Calculated properties

Task: estimate the r2SCAN+rVV10 result for Pd7Se4 (P21212).
Answer: theoretical density 9.27 g/cc, signed distance to the hull of all other phases (positive above) -8 meV/atom, E_coh 4.12 eV/atom and density of states at the Fermi energy 0.44 per eV per atom
As measured, it has a density of 9.39 g/cm³ (annealed at 405 C).